{"compound": "eta-Sn4Au (001)", "space_group": "No. 68", "system": "slab thickness = 6.6 Å", "method": "GGA-PBE", "D(E) averaged from about 0.2 eV below to about 0.2 eV above E_F [states/eV per atom]": 0.427}
{"compound": "CsCl-type LaHg", "space_group": "Pm-3m", "system": "(110) surface, 8.3 Å film", "method": "GGA-PBEsol", "D(E) averaged from about 0.2 eV below to about 0.2 eV above E_F [states/eV per atom]": 1.075}